First-principles data

trigonal Cd3Pd2 (#164) by optB88-vdW → density of states within about 0.2 eV of the Fermi energy 0.356 states/eV per atom
orthorhombic Rh4Nb3TaLa2 (#21) by PBEsol → density of states within about 0.2 eV of the Fermi energy 0.643 states/eV per atom, Hill shear modulus 46.51 GPa, modulus of elasticity (Hill average) 125.5 GPa, ν (Hill average) 0.349, longitudinal sound velocity v_l (polycrystalline) 4.641 km/s, polycrystalline transverse sound velocity 2.234 km/s